Simulation summary

| Crystal | System | Method | Remark | Change in the ferromagnetic slab's spin moment on coating [μB per molecule] |
|---|---|---|---|---|
| bare Ni(111) | ordered monolayer of the carboxylic acid C12H24O3 (R-COOH → RCOO* + ½ H2, R = 11-hydroxyundecyl), 5.5 molecules per nm², 2 per cell | rev-vdW-DF2 | not checked against measurements; uncertain by about 0.2 μB | 0.2 |
| bare (0001)-oriented cobalt surface | ordered monolayer of the carboxylic acid C19H38O2 (R-COOH → RCOO* + ½ H2, R = octadecyl), surface density 5.44 molecules per nm², 2 in each cell | rev-vdW-DF2 | not checked against measurements; uncertain by about 0.2 μB | 0.0 |